DFT results

Within r2SCAN+rVV10 on r2SCAN geometries, an interstitial Tl atom in organosilicate glass (SiCOH) with 25% CH2 bridges (charge state 0, averaged over the lowest-energy site in each cell) (remark: not checked against measurements; the glass is a bond-switching model) is found to have a solution energy with bulk thallium as the reference state of 1.61 eV and an E_sol vs. isolated Tl atom of -0.74 eV.
One Kr atom in regular-density glassy SiO2 (structure created by bond switching) (guest in the most stable position of one cell, its centre 3.25 Å from the nearest atom of the empty glass, nearest guest–host pair Kr–O at 3.27 Å) was studied in r2SCAN+rVV10 (remark: not checked against measurements; the glass is a bond-switching model), where its gas insertion energy E_ins (w.r.t. the free gas, negative for binding) equals -0.32 eV and its solution-energy zero-point correction ΔE_ZPE equals 0.01 eV.
Within r2SCAN+rVV10 on rescaled r2SCAN geometries, F trapped at a vacancy of Al in IrAl (Pm-3m) (F next to 8 Ir and 6 Al, including the vacancy's formation, F taken from HF with release of H2, removed Al referred to the pure element) (remark: not checked against measurements; the real crystal is probably full of vacancies, unlike this ideal one) is found to have a solution energy E_sol excluding zero-point energy of 4.23 eV and a heat of solution with the ZPE correction calculated in r2SCAN of 4.16 eV.
Within PBEsol on r2SCAN geometries, interstitial Ru in organosilicate glass (SiCOH) with a CH3/Si ratio of 2/3 (charge state 0, averaged over the lowest-energy site in each cell) (remark: not checked against measurements; the glass is a bond-switching model) is found to have a solution energy with bulk ruthenium as the reference state of 4.32 eV and an E_sol vs. isolated Ru atom of -3.45 eV.
Within PBEsol on r2SCAN geometries, an extra Al atom in amorphous GeO2 (charge +3, Fermi level at mid-gap, mean over cells' lowest sites) (remark: not checked against measurements; a learned potential made the glass) is found to have a solution energy with bulk aluminum as the reference state of -2.28 eV and an E_sol vs. isolated Al atom of -6.09 eV.
Cr substituting for Sc in cubic Al3Sc (Pm-3m) (rich limits from the elemental reference phases or the onset of spontaneous vacancy formation, neglecting secondary compound phases) was studied in optB86b-vdW on r2SCAN geometries (remark: not checked against measurements), where its Cr impurity formation energy in the Al-rich limit, referenced to bulk Cr equals 0.39 eV and its Cr impurity formation energy in the Sc-rich limit, referenced to bulk Cr equals 2.31 eV.
One HCl molecule in hydrogenated amorphous silicon carbonitride (a-SiCN:H, 39 at.% H, Si36N22C28H54 cell) (guest in the most stable position of one cell, its centre 2.37 Å from the nearest atom of the empty glass, nearest guest–host pair H–N at 2.00 Å) was studied in rev-vdW-DF2 on r2SCAN+rVV10 geometries (remark: not checked against measurements; the glass is a bond-switching model; for the intact gas, which may also react with the glass), where its gas insertion energy E_ins (w.r.t. the free gas, negative for binding) equals -0.34 eV.
Ta substituting for Mo in tetragonal Mo2N (I4_1/amd) was studied in optB86b-vdW on r2SCAN geometries (remark: not checked against measurements; the host's order may not be its lowest; the perfect host can distort, which makes this less sure), where its defect formation energy of dissolved Ta, chemical potentials fixed by bulk Ta and bulk Mo equals -1.07 eV.
One He atom in non-crystalline Al2O3 (guest in the most stable position of one cell, its centre 2.34 Å from the nearest atom of the empty glass, nearest guest–host pair He–Al at 2.36 Å) was studied in r2SCAN+rVV10 (remark: not checked against measurements; a learned potential made the glass), where its gas insertion energy E_ins (w.r.t. the free gas, negative for binding) equals 0.23 eV and its solution-energy zero-point correction ΔE_ZPE equals 0.05 eV.
Within PBEsol on rescaled RPBE geometries, B trapped at a vacancy in Co (Fm-3m) (ferromagnetic, B next to 12 Co, including the vacancy's formation, B taken from B2H6 with release of H2) (remark: not checked against measurements) is found to have a solution energy E_sol excluding zero-point energy of 0.72 eV and a heat of solution with the ZPE correction calculated in RPBE of 0.30 eV.
Within PBEsol on r2SCAN geometries, interstitial Pt in MoSi2 (I4/mmm) (remark: not checked against measurements; may not be converged with the cell's size) is found to have an impurity formation energy of Pt with μ_Pt = E_bulk(Pt) of 3.95 eV.
Within RPBE on r2SCAN geometries, W substituting for Cu in tetragonal Al2Cu (I4/mcm) (remark: not checked against measurements) is found to have a defect formation energy of dissolved W, chemical potentials fixed by bulk W and bulk Cu of 1.62 eV.
Within DFT (r2SCAN), an extra Rh atom in amorphous ZrB2 (relaxed from the largest voids, mean over sites) (remark: not checked against measurements; a learned potential made the glass) is found to have a solution energy with bulk rhodium as the reference state of -0.78 eV.
Within PBEsol on r2SCAN geometries, Ni on N's site in Ta2N (P-31m) (the lowest of the inequivalent sites, rich limits set by the pure elements or spontaneous vacancies, ignoring other compounds) (remark: not checked against measurements) is found to have a Ni impurity formation energy in the Ta-rich limit, referenced to bulk Ni of 2.47 eV and a Ni impurity formation energy in the N-rich limit, referenced to bulk Ni of 5.64 eV.
amorphous HfSiO4 with one added Ru atom (in charge state +2, EF = (E_VBM + E_CBM)/2, averaged over the most favourable site per cell) was studied in DD-PBE0 on r2SCAN geometries (remark: not checked against measurements; a learned potential made the glass), where its E_sol vs. isolated Ru atom equals -3.27 eV.
Within DFT (r2SCAN), fluorine trapped by the iridium vacancy in tetragonal IrO2 (P4_2/mnm) (F next to 2 Ir and 1 O, host O displaced off the lattice sites, including the vacancy's formation, F taken from F2 gas, removed Ir referred to the pure element) (remark: not checked against measurements) is found to have a solution energy E_sol excluding zero-point energy of 4.40 eV and an E_sol (with ZPE) of 4.43 eV.